tetragonal SnAg2Mg [P4/mmm], Pb_Sn, substitution level 1/8 by vdW-DF => density of states within about 0.4 eV of the Fermi energy 0.304 states/eV per atom
LiNbO3-type ZnTiO3 [R3c], In substituting for Zn, 1 in 8 by r2SCAN meta-GGA => lattice parameter along the a axis 5.113 angstrom, c lattice constant 13.79 angstrom, average of the 6 shortest interatomic distances from the doping site 2.168 angstrom, ΔV/V (per-atom volumes) 1.421 %
orthorhombic BiNa2Cs [Pmmn], neutral Vac_Bi, 32-atom supercell, referenced to the pure elements by MS0 (remark: doubtful: it includes the strain energy of another functional's geometry) => E_form 2.5 eV
cubic Mo5V3 [Im-3m], neutral Va_Mo (next to 2 Mo and 6 V), calculated in a cell of 32 atoms by DFT (PBEsol) => density of states within about 0.4 eV of the Fermi energy 0.790 states/eV per atom
Mg9AgIn2 [P4/mmm], Sn substituting for In, 1 in 8 by DFT (PBEsol) => density of states within about 0.4 eV of the Fermi energy 0.405 states/eV per atom
orthorhombic ordered Sr0.5Ca0.5Ir2In2 [Cmmm] by r2SCAN meta-GGA => heat of formation -0.4 eV/atom
Bi2InY, thin film exposing the (110) face, around 9 Å in thickness by DFT (PBEsol) => vacuum work function 3.8 eV
(100) monoclinic Co2Ir3Ru2 surface [C2/m], 8.7 Å thick film by PBEsol+DMFT => computed bandgap energy 0.0 eV